Formula  Symmetry  System  Method  Remark  Result
adsorbate-free Ir(111) surface  -  ordered monolayer of the sulfonic acid C18H38O3S (R-SO3H → RSO3* + ½ H2, R = octadecyl), 4.49 molecules per nm², 2 per cell  r2SCAN+rVV10 on rev-vdW-DF2 geometries  this kind of calculation missed its lab check; such changes were mostly too negative  work function shift relative to the uncoated surface -1.95 eV
diamond cubic silicon  -  Ga_Si–Mn_i center, charge 0, spin 2, about Cs symmetry, nucleus: Mn with 9 Si at 2.45 to 2.80 Å and 1 Ga at 2.49 Å, part of the defect and with the most spin  r2SCAN on HSE06 geometries  not checked against measurements  CQ(⁵⁵Mn) -26.6 MHz
amorphous Ru46W28N26 with one Ru atom replaced by Zr  -  mean over sites  RPBE on r2SCAN geometries  not checked against measurements; a learned potential made the glass; the glass settled further at some sites; only 2 sites gave a value  substitution energy with bulk Zr and bulk Ru as reference states -1.51 eV
hydroxylated α-Al2O3(1-102), with 4.1 terminal OH and 4.1 bridging OH per nm²  -  Al atom (in C2H6Al; bonded to 2 C, and to 2 O of the surface) of reacted AlMe3 (split into C2H6Al (on Al and O) and CH3 (on Al)), coverage 0.82 per nm²  r2SCAN on r2SCAN+rVV10 geometries  other products may be lower  ground-state q_Bader(Al) 2.38 e; QTAIM charge of Al in the presence of the core hole, including the hole's charge 2.57 e; gain in QTAIM electron population of the adsorbate due to the core hole (exaggerates the charge transfer) 0.29
solid Fe(C16H22Si2) (C16H22Si2 has SMILES C=C([Si](C)(C)[c-]1cccc1)[Si](C)(C)[c-]1cccc1)  -  molecular crystal, space group P21/c, 4 formula units per primitive cell  rev-vdW-DF2  -  average length of the Fe–C bonds 2.042 Å; closest intermolecular C···H contact 2.60 Å; closest intermolecular Si···H contact 3.25 Å; closest approach of hydrogen atoms in different molecules 2.27 Å; closest intermolecular Fe···C contact 4.29 Å
monoclinic ZrO2  P21/c  C on O's site next to Nb on Zr's site, charge 0, spin 1/2, on the O site with 4 Zr at a mean 2.21 Å, about C1 symmetry, nucleus: Nb with 6 O at 1.94 to 2.33 Å and 1 C at 2.01 Å, part of the defect, 2.01 Å from the atom with the most spin  r2SCAN on HSE06 geometries  not checked against measurements; this charge is never the stable one  ⁹³Nb quadrupolar coupling constant (CQ) 92.5 MHz
wurtzite gallium(III) nitride  -  Nb_Ga defect, charge +1, spin 1/2, about C1 symmetry, nucleus: Nb with 4 N at 1.98 to 2.05 Å, part of the defect and with the most spin  HSE06  not checked against measurements  ⁹³Nb quadrupolar coupling constant (CQ) -67.4 MHz; asymmetry of the EFG tensor 0.35
isomerization of the cyclic adsorbate cyclo[CCCHCH2CHCCHCH]* to ring-opened CCHCH2CHCCHCHC* on Pt(111)  -  -  r2SCAN+rVV10//rev-vdW-DF2  the same calculation in rev-vdW-DF2 missed its lab check  activation energy from the adsorbed reactant 1.03 eV
InGaZnO4 (amorphous)  -  In atom (bonded to 5 O; 2.80 Å from the defect) at an O vacancy with one H 2.7 Å away (charge -1; as H on metal; the missing O was bonded to 1 In and 2 Zn; the metals nearest to the vacant site are Zn at 1.2 Å, Zn at 1.8 Å, In at 2.3 Å, Ga at 2.9 Å and Ga at 2.9 Å)  HSE06 on r2SCAN geometries  such values missed their lab check, which had only other elements; a learned potential made the glass; metals trap two of the electrons, and in HSE06 such forms are almost never as stable as charge +1  C_Q (e²qQ/h) of ¹¹⁵In 251 MHz
InP  F-43m  As on P's site at the In core of the 30° Shockley partial, Burgers vector 1/6⟨112⟩, line along ⟨110⟩, glide plane (111), core structure: glide set, with its core atoms paired along the line, one defect per 16.7 Å of line  dielectric-dependent r2SCAN hybrid on r2SCAN geometries  the same calculation in r2SCAN missed its lab check in Si  dislocation binding energy of the defect with charge 0, positive if attractive 0.10 eV
amorphous Ga-Zn oxide (Ga:Zn = 1:5)  -  Ga atom (bonded to 5 O; to 4 O without the defect; 3.79 Å from the defect) at an O vacancy (charge 0; the missing O was bonded to 1 Ga and 3 Zn; nearest metals Zn at 1.6 Å, Ga at 1.6 Å, Zn at 2.4 Å, Zn at 2.4 Å and Ga at 3.2 Å)  r2SCAN  not checked against measurements; a learned potential made the glass; with the core hole its sign may differ  initial-state Ga 1s core-level binding energy shift relative to the Ga average in the defect-free film 0.10 eV; initial-state Ga 1s core-level shift (CLS) from the same atom's binding energy in the pristine structure 0.01 eV
zirconium orthosilicate  I41/amd  Al_Si–Y_Zr center, charge -1, spin 1/2, about Cs symmetry, nucleus: Al with 4 O at 1.70 to 1.80 Å, part of the defect, 1.8 Å from the atom with the most spin  PBEsol on HSE06 geometries  the sign means little, as η is near 1  aluminum-27 nuclear quadrupole coupling eQV_zz/h -12.1 MHz
gas-phase reaction Cu(C5Me5)2 → Cu(C5Me5) + C5Me5  -  -  ωB97M-V//PBE0-D3(BJ)  not checked against measurements; the functionals disagree widely  reaction free energy at 700 K and 1 bar 76 kJ/mol
alpha-quartz silicon dioxide  P3221  Mg_Si–K_i center, charge 0, spin 1/2, about C1 symmetry, nucleus: Mg with 4 O at 1.82 to 2.03 Å, part of the defect, 1.88 Å from the atom with the most spin  r2SCAN on HSE06 geometries  HSE06, which gave the structure, may spread the hole too far; the isotropic part lacks core polarization  isotropic hyperfine constant a(²⁵Mg) 3.69 MHz; ²⁵Mg axial hyperfine parameter b (A∥ = a + 2b) -0.22 MHz
Ge at the Σ19 (116)[1-10] symmetric tilt grain boundary in bcc Mo  -  one solute atom per 0.61 nm²  r2SCAN  this method missed its lab check  solute segregation energy to the lowest-energy site from a substitutional site in bulk Mo (negative if bound) -1.43 eV
amorphous indium gallium zinc oxide with an atomic ratio of In:Ga:Zn = 3:1:1  -  In atom (neighbours O at 2.10, 2.11, 2.12, 2.22 and 2.26 Å; nearest metal Zn at 3.04 Å), defect-free, quenched sample 7  HSE06 ΔSCF on r2SCAN geometries  not checked against measurements; a learned potential made the glass  In 3d core-level shift (CLS) from the mean In binding energy in the pristine film 0.40 eV
amorphous In-Ga-Zn oxide (In:Ga:Zn = 1:1:2)  -  O atom (bonded to 1 In, 1 Ga and 1 Zn; 3.18 Å from the defect) at an O vacancy holding two H (charge +2; as one H on metal and a hydroxyl; the missing O was bonded to 1 Ga and 2 Zn; nearest metals Ga at 1.9 Å, Zn at 2.0 Å, Zn at 2.5 Å, Ga at 3.3 Å and Zn at 3.4 Å)  LAK on r2SCAN geometries  such values missed their lab check; a learned potential made the glass  ¹⁷O QCC (C_Q) 5.34 MHz
the reactant complex of the gas-phase ligand exchange Ti(CH3)2CpCl + Al(CH3)3 → Ti(CH3)3Cp + Al(CH3)2Cl  -  singlet  PW6B95-D3(BJ)//ωB97X-D3(BJ)  not checked against measurements  H(298 K) − ΣH(free reactants, 298 K) -45.0 kJ/mol
gaseous Pt(NH2)(acac)  -  name: (acetylacetonato)(amido)platinum  ωB97M-V//ωB97X-D3(BJ)  -  energy change of the cation on relaxation from the neutral geometry -0.48 eV; negative-ion energy change on relaxing from the neutral's geometry -0.72 eV
beta-ZrF4 (100)  -  ligand transfer F* + Ga(NMe2)3 → NMe2* + GaF(NMe2)2, which hands NMe2 to a top Zr atom (originally bonded to 6 F), 1.54 nm² cell  HSE06-D3(BJ)//r2SCAN+rVV10  r2SCAN+rVV10 missed its lab check on barriers; a lower path may exist; a more strongly bound state lies off this path  overall barrier including desorption (largest rise from any state to a later one) 1.66 eV
Si-H bond cleavage in SiH(GeH3)(OH)-H (SiGe cluster model) by aqueous OH⁻  -  3 further explicit waters, etchant at 1 mol/L, associative path  B3LYP-D4/C-PCM  this method missed its lab check  rise in G at 25 °C evaluated between the same two points as the ωB97M-V barrier 65.5 kJ/mol
amorphous indium gallium zinc oxide with an atomic ratio of In:Ga:Zn = 2:3:1  -  Ga atom (bonded to 5 O; 2.85 Å from the defect) at interstitial H (charge -1; as a hydroxyl; nearest metals Ga at 2.5 Å, In at 2.7 Å, Ga at 2.9 Å, In at 2.9 Å and Ga at 3.1 Å)  r2SCAN  such values missed their lab check; a learned potential made the glass; metals trap two of the electrons, and in HSE06 such forms are almost never as stable as charge +1  C_Q (e²qQ/h) of ⁷¹Ga -26.1 MHz; asymmetry ηQ of the quadrupole coupling tensor 0.52
gas-phase dissociative electron attachment e⁻ + FeCp(CO) → Fe(CO) + Cp⁻  -  -  CCSD(T)//ωB97X-D3(BJ)  not checked against measurements; some of this molecule's thresholds have a large triples correction; a ground state's spin is unsure  thermochemical onset at 0 K 2.59 eV
SiH2(NEt2)2 adsorbed on Ge(100)-(2×1), with one Cl on each dimer atom  -  coverage 0.39 per nm², intact  HSE06-D3//r2SCAN+rVV10  not checked against measurements  adsorption energy (negative if bound) -0.53 eV
Si3H8/N(CH3)2-covered tetragonal MoSi2(112) (Si-terminated, 4.0 N(CH3)2/nm²)  -  1.24 nm² cell  rev-vdW-DF2  this method missed its lab check on clean surfaces  adsorption energy E_ads (negative = bound) -0.44 eV; adsorption energy penalty vs. the clean surface (positive = weaker binding) 0.10 eV
h-boron nitride  P63/mmc  Be_B–V_B center, at the measured lattice, charge -1, spin 1/2, about C1 symmetry, nucleus: B with 3 N at 1.39 to 1.45 Å, 1.39 Å from the atom with the most spin  r2SCAN on HSE06 geometries  -  boron-11 quadrupole coupling constant (QCC) 3.64 MHz; Voronoi atomic spin population ρ 0.001 electrons
gaseous SeOBr  -  name: bromooxoselenium  G0W0@ωB97X-D3(BJ)//ωB97X-D3(BJ)  not checked against measurements  EB of occupied level 7 (numbered from the HOMO, degenerate levels grouped) 13.0 eV; EB of occupied level 8 (numbered from the HOMO, degenerate levels grouped) 14.1 eV; EB of occupied level 9 (numbered from the HOMO, degenerate levels grouped) 14.5 eV; EB of occupied level 10 (numbered from the HOMO, degenerate levels grouped) 14.9 eV; EB of occupied level 11 (numbered from the HOMO, degenerate levels grouped) 20.7 eV; EB of occupied level 12 (numbered from the HOMO, degenerate levels grouped) 21.5 eV
amorphous ternary oxide containing gallium and zinc in a mole ratio of 1 to 1  -  O atom (bonded to 2 Ga and 1 Zn; 3.36 Å from the defect) at an O vacancy (charge 0; the missing O was bonded to 1 Ga and 3 Zn; nearest metals Zn at 1.4 Å, Zn at 1.8 Å, Zn at 2.1 Å, Ga at 2.2 Å and Ga at 3.5 Å)  r2SCAN  not checked against measurements; a learned potential made the glass; with the core hole its sign may differ  initial-state O 1s core-level binding energy shift relative to the O average in the defect-free film -0.09 eV; initial-state O 1s core-level shift (CLS) from the same atom's binding energy in the pristine structure 0.28 eV
wurtzite ZnO  P63mc  Ag on Zn's site next to a vacancy of Zn, net spin 1 μB at charge -2 and 0 μB at charge -3  r2SCAN  the pair isn't bound at some charges; one charge would lose its carrier to a band; from an extrapolated curve; such barriers missed their lab check, and real ones can be far lower  Eb,p (classical, CC diagram, q = -3 before capture) 0.67 eV
amorphous indium gallium zinc oxide with an atomic ratio of In:Ga:Zn = 3:2:1  -  O atom (bonded to 2 In and 1 Ga; 1.71 Å from the defect) at interstitial H (charge +1; as a hydroxyl; nearest metals In at 2.4 Å, In at 2.6 Å, Ga at 3.0 Å, In at 3.1 Å and In at 3.3 Å)  r2SCAN  not checked against measurements; a learned potential made the glass; without the cell's charged background, about 0.2 eV higher per unit of positive charge; with the core hole its sign may differ  initial-state O 1s core-level binding energy shift relative to the O average in the defect-free film -0.44 eV; initial-state O 1s core-level shift (CLS) from the same atom's binding energy in the pristine structure 0.20 eV
Ba,W-codoped polar orthorhombic ZrO2 (Pca2₁) with 3.12% Ba and 3.12% W on the cation sites  -  stress-free, one quasi-random Zr30BaWO64 cell, uniform polarization reversal with the polar and spacer layers swapping roles  HSE06 on r2SCAN+rVV10 geometries  not checked against measurements  ΔEsw (switching barrier) 26.8 meV per formula unit
the aqueous cleavage of the Si-Ge bond of SiH(OH)2-GeH3 (a cluster model of SiGe) by HF with H3O⁺  -  3 further explicit waters, etchant at 1 mol/L, its parts already together, associative path  PBE0-D3(BJ)/SMD//B3LYP-D4  this method missed its lab check  Gibbs free energy of the reactant complex relative to the separated reactants at 25 °C 19.9 kJ/mol; G_rel of the Si–F bond-forming, H-transfer transition state TS1 (25 °C, zero at separated reactants) 72.2 kJ/mol; ΔG(INT1, adduct) at 25 °C relative to separated reactants 50.9 kJ/mol; relative free energy of TS2 at 25 °C (Si-Ge cleavage, separated reactants taken as zero) 79.3 kJ/mol; Gibbs free energy change at 25 °C from the separated reactants to the second intermediate, with the bond broken and a new group bonded to the central atom 57.2 kJ/mol; ΔG of the product complex vs. separated reactants (25 °C) -79.9 kJ/mol